Computed values

compound & symmetry & system & theory & remark & result \\
\hline
cubic TaC(100) deposited on ferroelectric orthorhombic ZrO2(100) & - & - & r2SCAN+rVV10 with HSE06 band edges & this method failed a lab check: a barrier's change between two metals on one substrate & electron barrier 1.34 eV; hole barrier 4.16 eV \\
trigonal CuScS2(11-20)/tetragonal ThOS(001) interface & - & - & r2SCAN+rVV10 with HSE06 band edges & - & valence offset (film less substrate) 1.34 eV; conduction offset (film less substrate) 1.34 eV \\
cubic SrTe(100)/trigonal Pr2O3(0001) interface & - & - & r2SCAN+rVV10 & - & work of separation 0.759 J/m²; shortest distance across 2.49 Å; interface dipole 0.264 eV \\
AuAl2(111) contact to monolayer PtS2 & - & - & r2SCAN+rVV10 & the sheet didn't stay whole & unrelaxed work of separation 1.11 J/m²; spacing 2.19 Å; work function of the contact 4.52 eV; change of vacuum level on adding the sheet 0.684 eV \\
hexagonal Cd(0001)/trigonal TiTe2(0001) interface & - & - & r2SCAN+rVV10 & - & work of separation 0.609 J/m²; shortest distance across 3.04 Å; contact potential -1.08 eV \\
2D heterostructure BN/PtTeS & - & - & r2SCAN+rVV10 & - & binding energy 15.8 meV/Å²; spacing 3.39 Å; interface dipole -0.233 eV \\
InxAl1−xP (x = 0.125)/InxGa1−xP (x = 0.625) heterojunction on a (001) GaAs substrate & - & - & HSE06 + spin-orbit coupling & - & electron barrier from the first layer into the second 0.188 eV; hole barrier from the first layer into the second -0.392 eV; calculated first layer's gap 1.95 eV; calculated second layer's gap 1.75 eV \\
Ca2Pb3O8 & R-3m & - & r²SCAN & - & net moment 0.00 μB per atom \\
hexagonal Ti2AlC(0001)/trigonal Te(10-10) interface & - & - & r2SCAN+rVV10 & this method failed a lab check: work of separation & work of separation 3.50 J/m² \\
α-Al(111)/trigonal ZrSe2(0001) interface & - & - & r2SCAN+rVV10 & this method failed a lab check: work of separation & work of separation 0.570 J/m² \\
cubic Co2MnSi(110)/tetragonal MnO2(110) interface & - & - & r2SCAN+rVV10 & this method failed a lab check: work of separation & work of separation 2.96 J/m² \\
hexagonal SrAg5(10-10)/monoclinic Pb2O3(10-2) interface & - & - & r2SCAN+rVV10 & this method failed a lab check: work of separation & work of separation 2.41 J/m² \\
P-6m2 WN(10-12) on Fd-3m Co3O4(100) & - & - & r2SCAN+rVV10 with HSE06 band edges & this method failed a lab check: a barrier's change between two metals on one substrate & electron barrier 1.42 eV; hole barrier 1.78 eV \\
ScZrN2 & R-3m & (10-14) surface & PET-MAD & - & adsorption energy of whole H2O by a learned potential, which relaxed the structures -0.70 eV \\
orthorhombic Nb2B3(010)/tetragonal ZnF2(110) interface & - & - & r2SCAN+rVV10 & this method failed a lab check: work of separation & work of separation 1.61 J/m² \\
NbSi2–AlP(110) interface & - & - & r²SCAN & - & interface energy 1.66 J/m² \\
cubic SnTe(111)/hexagonal WSe2(0001) interface & - & - & r2SCAN+rVV10 with HSE06 band edges & - & valence offset (film less substrate) 1.06 eV; conduction offset (film less substrate) -0.0980 eV \\
Fm-3m LiI(110) on I-42d CuGaS2(110) & - & - & r2SCAN+rVV10 & - & work of separation 0.369 J/m²; shortest distance across 2.40 Å; interface dipole -0.922 eV \\
orthorhombic Ni2Ge(001) deposited on cubic BaO(100) & - & - & r2SCAN+rVV10 with HSE06 band edges & this method failed a lab check: a barrier's change between two metals on one substrate & electron barrier 0.919 eV; hole barrier 2.31 eV \\
cubic Ca(111) deposited on cubic BAs(111)B & - & - & r2SCAN+rVV10 with HSE06 band edges & this method failed a lab check: a barrier's change between two metals on one substrate & electron barrier 0.496 eV; hole barrier 1.26 eV \\
tetragonal PbTiO3(210)/tetragonal KN3(001) interface & - & - & r2SCAN+rVV10 & - & work of separation 0.830 J/m²; shortest distance across 2.07 Å; interface dipole -1.30 eV \\
P63/m LaBr3(10-10) on P4/nmm LaCuOSe(100) & - & - & r2SCAN+rVV10 & - & work of separation 0.374 J/m²; shortest distance across 2.87 Å; interface dipole 0.565 eV \\
hexagonal Al5C3N(0001)/B1 NaI(110) interface & - & - & r2SCAN+rVV10 & - & work of separation 0.285 J/m²; shortest distance across 3.09 Å; interface dipole 0.0161 eV \\
TiGe2–InAlAs2(110) interface & - & - & r²SCAN & - & interface energy 0.888 J/m² \\
Pbcn V2C(110) on Fm-3m Al(111) & - & - & r2SCAN+rVV10 & - & work of separation 4.01 J/m²; shortest distance across 2.51 Å; contact potential -0.306 eV \\
hexagonal Ho(10-10) deposited on C-type Dy2O3(110) & - & - & r2SCAN+rVV10 with HSE06 band edges & this method failed a lab check: a barrier's change between two metals on one substrate; 4f levels left out & electron barrier 0.986 eV; hole barrier 4.51 eV \\
trigonal Si3N4(10-10)/cubic ZrOS(110) interface & - & - & r2SCAN+rVV10 & - & work of separation 1.77 J/m²; shortest distance across 1.66 Å; interface dipole -0.159 eV \\
SiC(110) (F-43m)/cubic InAs(110) interface, fit 2 & - & - & r2SCAN+rVV10 with HSE06 band edges & - & valence offset (film less substrate) -1.07 eV; conduction offset (film less substrate) 0.859 eV \\
R-3m Bi(0001) on P4/mmm TiAl(110) & - & - & r2SCAN+rVV10 & - & work of separation 1.26 J/m²; shortest distance across 2.84 Å; contact potential 0.0768 eV \\
Fddd Sc2Te3(001) on Pm-3m BaSnO3(110) & - & - & r2SCAN+rVV10 & - & work of separation 1.39 J/m²; shortest distance across 1.98 Å; interface dipole 0.515 eV \\
rhombohedral RbLaSe2(11-20)/tetragonal SnO2(100) interface & - & - & r2SCAN+rVV10 with HSE06 band edges & - & valence offset (film less substrate) 2.21 eV; conduction offset (film less substrate) 2.23 eV \\
MgxZn1−xO (x = 0.375)/ZnO heterojunction on a (0001) GaN substrate & - & - & HSE06 + spin-orbit coupling & - & electron barrier from the first layer into the second -0.508 eV; calculated first layer's gap 3.33 eV; calculated second layer's gap 2.46 eV \\